DFT results

Compound & Symmetry & System & Theory & Remark & E_surf [J m-2] \\
\hline
(0001) rhombohedral perovskite HgTiO3 surface & #161 & - & DFT (r2SCAN) & may be polar & 1.10 \\
KFeTe2 & I-42d & (112) surface & r²SCAN+rVV10 & may be polar & 0.39 \\
(111) Heusler Co2TiGe surface & - & - & DFT (r2SCAN) & - & 2.54 \\
(110) tetragonal NaCo9Si4 surface & #140 & - & DFT (r2SCAN) & - & 1.90 \\
(100) monoclinic C5H4 surface & #8 & - & r²SCAN+rVV10 & - & 0.09 \\
(101) tetragonal ScCoPd2 surface & #123 & - & DFT (PBEsol) & - & 2.02 \\
(001) tetragonal Sr2CoN2 surface & #139 & - & DFT (r2SCAN) & - & 0.70 \\
Cs4AgSb2Cl12 & P4/mmm & (101) surface, another cut & DFT (r2SCAN) & - & 0.15 \\